Calculations on monoclinic Zn₄TeSeS₂ [Cm] (1:1 superlattice) with GLLB-SC yield a calculated bandgap of 1.7 eV.

With r2SCAN meta-GGA, we obtain for rhombohedral Pb₂CSi [R3m] a DOS within ~0.4 eV of EF of 0.206 states/eV per atom.

With DFT-LDA, we obtain for TaSnS4 [P2/m] a DOS within ~0.4 eV of EF of 0.321 states/eV per atom.

With r2SCAN+D3(BJ), we obtain for monoclinic HfZrTaNbSe₈ [P2/m] (1:1 superlattice) a ΔHf of -1.2 eV atom⁻¹.

Calculations on a 2D form of GeC (bilayer, 0° twist, C at the hollow site) with HSE06 hybrid DFT yield a calculated minimum direct band gap of 2.448 eV.

With PET-OMat-S (machine-learned potential), we obtain for orthorhombic SnMoNi₆ [Pmm2] (1:1 superlattice) an atomic volume of 12 Å^3/atom.

With DFT (PBEsol), we obtain for monoclinic MnCoP₄ [P2/m] an atomic volume of 13 Å^3/atom.

With DFT (PBE), we obtain for chalcopyrite CdGeAs₂ an atomic volume of 26 Å^3/atom.

With TPSS, we obtain for trigonal K₂SnGeSb₂ [P3m1] (1:1 superlattice) (remark: doubtful: the gap is so narrow that the bands may be inverted) a hole effective mass mh* harmonically averaged over directions of 0.299 m₀.

With DFT (PBEsol), we obtain for cubic MgRbF₃ (remark: doubtful: it includes the strain energy of another functional's geometry) a ΔHf of -3.4 eV atom⁻¹.

With DFT (PBE), we obtain for K4Cl2IBr [P2/m] (1 + 1 superlattice) (remark: doubtful) a hole effective mass mh* harmonically averaged over directions of 1.545 m₀.

Calculations on a 2D form of ordered In₀.₅Ga₀.₅Se (180°-twisted bilayer, Se-on-Se stacking) with r2SCAN+rVV10 (remark: doubtful) yield an EA of 4.6 eV.

With DFT (PBE), we obtain for TaWC2 [P3m1] (remark: doubtful: it includes the strain energy of another functional's geometry) a ΔHf of 0.3 eV atom⁻¹.

Calculations on a 2D form of InGaSSe (bilayer, parallel stacking, Se over In) with RPBE+D3 (remark: doubtful) yield an EA of 5.0 eV.

With PET-OMAD-S+D3(BJ) (machine-learned potential), we obtain for a 2D form of CdI₂ (untwisted bilayer, I over a subsurface I site of the other layer) a bilayer binding energy of 0.351 J/m2.

Calculations on Cd2TeSe [P4/mmm] (3 + 3 superlattice) with PW91 (remark: doubtful) yield a DOS within ~0.4 eV of EF of 0.268 states/eV per atom.

With DFT (PBEsol), we obtain for Ga2Al2As3Sb [C2] a ΔHf of -0.3 eV atom⁻¹.

Calculations on CaF2-type CoSi₂ with DFT-LDA yield a DOS within ~0.4 eV of EF of 0.350 states/eV per atom.

Calculations on tetragonal Ba₂F₂BrCl [P4mm] (1:1 superlattice) with DFT (PBEsol) yield a calculated density of 5.039 g/cm³, an average distance from each atom to its closest neighbor of 2.845 Å, a cell parameter a of 4.398 Å, a c-axis lattice parameter of 7.293 Å, a mean bond length at the Cl site for 9-fold coordination of 3.323 Å and a mean bond length at the Br site for 9-fold coordination of 3.346 Å.

With r2SCAN meta-GGA, we obtain for hexagonal TaWN₂ [P6̄m2] a calculated density of 15.49 g/cm³, an average distance from each atom to its closest neighbor of 2.206 Å, a cell parameter a of 2.902 Å, a c-axis lattice parameter of 5.772 Å and a mean bond length at the W site for 6-fold coordination of 2.200 Å.

With r2SCAN meta-GGA, we obtain for trigonal ZnHgSTe [P3m1] a ΔHf of -0.4 eV atom⁻¹.

Calculations on orthorhombic BaCaNb₂O₆ [Amm2] with DFT (PBEsol) (remark: doubtful) yield a DOS within ~0.4 eV of EF of 0.245 states/eV per atom.

Calculations on cubic HfMgZn₄ [F4̄3m] (1:1 superlattice) with DFT (PBE) yield an atomic volume of 17 Å^3/atom.

With PBE+D3(BJ), we obtain for a sheet of TaS2 (two layers, parallel, S over Ta) a DOS within ~0.2 eV of EF of 0.733 states/eV per atom and a bilayer binding energy of 0.523 J/m2.